Simulation summary

At the HSE06 level, Au on C's site in C (Fd-3m) (charge -1, spin 1, about C3v symmetry) shows a net spin on all the Au atoms of 0.48 electrons and a net spin on all the C atoms of 1.52 electrons.
According to r²SCAN on HSE06 geometries, Au on Si's site next to S on Si's site in diamond cubic Si (Fd-3m) (charge +1, spin 1, about C3v symmetry) (remark: the ground state is unsure) has a net spin on all the Au atoms of 0.36 electrons, a net spin on all the S atoms of 0.02 electrons and a net spin on all the Si atoms of 1.62 electrons.